Computed values

LDA predicts that RbBr (Pm-3m) has a formation energy of -1.99 eV/atom. Measurements on RbBr (cubic, Fm-3m) find a formation enthalpy of -394.6 kJ/mol, or -2.045 eV/atom (298 K).

PBEsol predicts that ordered Sn₀.₃₇₅Si₀.₁₂₅Ge₀.₅ (P4̄3m) has a formation energy of 0.05 eV/atom.